monoclinic hafnium oxide in P2₁/c, Li_Hf, net spin 3 μB at charge +2 and 2 μB at charge +1 by DD-r2SCAN (remark: the same atoms are lower as another defect; the spin is unsure; the host itself traps this carrier about as well) -> charge-state transition level (+/2+) referenced to the VBM 0.72 eV, charge-state transition level (+/2+) under the CBM 5.86 eV
low quartz (silica), As_Si, net spin 1 μB at charge 0 and 0 μB at charge -1 by r2SCAN (remark: one charge is never the lowest (negative U); this method missed its lab check) -> charge-state transition level (−/0) referenced to the VBM 3.48 eV, charge-state transition level (−/0) under the CBM 3.13 eV
GaN, Tc dopant on a Ga site, spin magnetic moments of 2 and 1 μB in charge states +2 and +1, respectively by DD-r2SCAN -> charge-state transition level (+/2+) referenced to the VBM 1.80 eV, charge-state transition level (+/2+) under the CBM 1.89 eV
monoclinic As2Se3 in P21/c, interstitial Zn by DD-RSH-CAM (remark: a lower state may be missing; this method missed its lab check) -> charge-state transition level (0/2+) referenced to the VBM 1.37 eV, charge-state transition level (0/2+) under the CBM 0.82 eV
N on O's site in amorphous InGaZnO4 of low density (5.24 g/cm³), at an O site originally bonded to Ga at 1.82 Å, In at 2.15 Å, In at 2.19 Å by HSE06 (remark: a learned potential made the glass; not checked against measurements, and a related check on crystals missed; one site in one model) -> charge-state transition level (−/+) referenced to the VBM 1.63 eV
α-beryllium oxide, In_Be by G0W0 from r2SCAN + r2SCAN relaxation energies (remark: the host's gap may be too narrow; not converged with the cell's size; not checked against measurements) -> charge-state transition level (0/+) referenced to the VBM 7.28 eV, charge-state transition level (−/0) referenced to the VBM 7.53 eV
cubic carbon in Fd3̄m, Nb_C by HSE06 (remark: not converged with the cell's size; less sure for a partly filled d or f shell; the host's gap may be too narrow) -> charge-state transition level (−/0) referenced to the VBM 3.66 eV, charge-state transition level (−/0) under the CBM 1.63 eV
beta-silicon nitride, As_Si, net spin 0 μB at charge -1 and 1 μB at charge -2 by r2SCAN (remark: it has rearranged away from the named sites; one charge is never the lowest (negative U); this method missed its lab check) -> charge-state transition level (2−/−) referenced to the VBM 4.29 eV, charge-state transition level (2−/−) under the CBM 0.70 eV
monoclinic zirconia, Ag_Zr, in its lowest form at each charge by HSE06 (remark: not checked against measurements) -> charge-state transition level (2−/−) referenced to the VBM 2.07 eV, ∂(ε(-1/-2) − E_VBM)/∂P 20 meV/GPa, pressure derivative of the (-1/-2) level depth below the conduction-band minimum -23 meV/GPa
Ni on S's site in free-standing monolayer 2H-MoS2 by r2SCAN+rVV10+SOC (remark: such values missed their lab check) -> charge-state transition level (0/+) referenced to the VBM -0.22 eV, charge-state transition level (0/+) under the CBM 1.95 eV, vacuum-aligned ε(+1/0) -6.35 eV, charge-state transition level (−/0) referenced to the VBM 1.71 eV, charge-state transition level (−/0) under the CBM 0.02 eV, vacuum-aligned ε(0/-1) -4.41 eV
4H-silicon carbide in P6₃mc, Zn_Si, on the 2b site with 4 C neighbours at a mean 1.89 Å by r2SCAN with HSE06 band edges (remark: the host's gap may be too narrow) -> charge-state transition level (2−/−) referenced to the VBM 1.47 eV, charge-state transition level (2−/−) under the CBM 1.67 eV
orthorhombic HZO in Cmmm, Si_O, on the 4g site with 1 Hf + 2 Zr neighbours at a mean 2.10 Å by DD-RSH-CAM -> charge-state transition level (0/4+) referenced to the VBM 5.04 eV, charge-state transition level (0/4+) under the CBM 1.41 eV, charge-state transition level (2−/0) referenced to the VBM 5.15 eV, charge-state transition level (2−/0) under the CBM 1.30 eV
carbon adatom on a free-standing trigonal-prismatic (2H) WS₂ monolayer by dielectric-dependent range-separated hybrid r2SCAN (remark: the same atoms are lower as another defect; such values missed their lab check) -> charge-state transition level (+/2+) referenced to the VBM -0.13 eV, charge-state transition level (+/2+) under the CBM 3.05 eV, vacuum-aligned ε(+2/+1) -6.56 eV, charge-state transition level (0/+) referenced to the VBM 1.35 eV, charge-state transition level (0/+) under the CBM 1.58 eV, vacuum-aligned ε(+1/0) -5.08 eV
wurtzite aluminum nitride, O_N–Si_Al pair, in its lowest form at each charge by DD-r2SCAN (remark: the pair may not be bound; its two charges lie on unlike sites or axes; not checked against measurements) -> charge-state transition level (0/2+) referenced to the VBM 4.41 eV, ∂(ε(+2/0) − E_VBM)/∂P 16 meV/GPa, pressure derivative of the (+2/0) level depth below the conduction-band minimum 27 meV/GPa
MgO in Fm-3m, interstitial As by DD-RSH-CAM (remark: a lower state may be missing; an unsure finite-size correction; the carriers may be the host's own; a charge may not be stable; the host's gap may be too wide; the guest may have taken a host atom's site; this method missed its lab check) -> charge-state transition level (3+/5+) referenced to the VBM 1.37 eV, charge-state transition level (3+/5+) under the CBM 7.16 eV
tetragonal hafnium silicate in I4₁/amd, Ge_Hf, in its lowest form at each charge by HSE06 (remark: not checked against measurements) -> charge-state transition level (2−/0) referenced to the VBM 3.93 eV, ∂(ε(0/-2) − E_VBM)/∂P 63 meV/GPa, pressure derivative of the (0/-2) level depth below the conduction-band minimum -39 meV/GPa
free-standing hexagonal BN monolayer with one B atom replaced by Si by dielectric-dependent range-separated hybrid r2SCAN (remark: such values missed their lab check) -> charge-state transition level (0/+) referenced to the VBM 2.82 eV, vacuum-aligned ε(+1/0) -5.03 eV, charge-state transition level (−/0) referenced to the VBM 5.76 eV, vacuum-aligned ε(0/-1) -2.09 eV
Cu2O in Pn-3m, N on O's site by HSE06 (remark: spin-orbit coupling matters here, and is left out; not checked against measurements) -> charge-state transition level (0/+) referenced to the VBM 0.18 eV, charge-state transition level (0/+) under the CBM 1.86 eV, charge-state transition level (−/0) referenced to the VBM 0.60 eV, charge-state transition level (−/0) under the CBM 1.43 eV
c-silicon, V_Si–Hᵢ pair, net spin 0 μB at charge +1 and 1 μB at charge 0 by HSE06 -> charge-state transition level (0/+) referenced to the VBM 0.19 eV, charge-state transition level (0/+) under the CBM 0.95 eV
zinc-blende GeSi in F-43m, Pd on Ge's site by DD-RSH-CAM (remark: less sure for a partly filled d or f shell; a charge may not be stable) -> charge-state transition level (2−/−) referenced to the VBM 0.98 eV, charge-state transition level (2−/−) under the CBM 0.03 eV
an extra Mg atom in organosilicate glass (SiCOH) with two methyl groups to three Si, mean over cells' lowest sites by DD-PBE0 on r2SCAN geometries (remark: not checked against measurements; the glass is a bond-switching model) -> charge-state transition level (0/2+) referenced to the VBM 5.90 eV
substitutional defect Sn_Si in an unsupported MoSi₂N₄ sheet one monolayer thick by HSE06 (remark: an unsure charge correction; such values missed their lab check) -> charge-state transition level (2−/−) referenced to the VBM 1.75 eV, charge-state transition level (2−/−) under the CBM 0.53 eV, vacuum-aligned ε(-1/-2) -4.05 eV
beta-gallium oxide in C2/m, C_O–V_O pair, in its lowest form at each charge by DD-r2SCAN (remark: its two charges lie on unlike sites or axes; not checked against measurements) -> charge-state transition level (2−/0) referenced to the VBM 4.48 eV, ∂(ε(0/-2) − E_VBM)/∂P -4 meV/GPa, pressure derivative of the (0/-2) level depth below the conduction-band minimum 49 meV/GPa
nitrogen-on-oxygen substitutional defect in amorphous indium-gallium-zinc oxide (In:Ga:Zn molar ratio of 2:1:2), at an O site originally bonded to Ga at 1.82 Å, Ga at 1.85 Å, Zn at 1.98 Å by r2SCAN (remark: a learned potential made the glass; not checked against measurements, and a related check on crystals missed; one site in one model) -> charge-state transition level (−/+) referenced to the VBM 0.66 eV